Computed values

| crystal | case | functional | remark | frozen-atom removal energy (to take neutral TiO far away with every atom frozen) [eV] |
|---|---|---|---|---|
| bare TiN(100) modified by 2:1 O-for-N replacement (5.6/nm²) | recoil ejection of TiO from the surface, kick along the outward surface normal applied to TiO as a unit, bridging ligands included, 3 Ti-N, 2 Ti-O and 1 O-Ti surface bonds, Ti 1.77 Å beneath the topmost atom, 0.71 nm² supercell, T = 0 K | r2SCAN+rVV10 on r2SCAN geometries | not checked against measurements | 9.57 |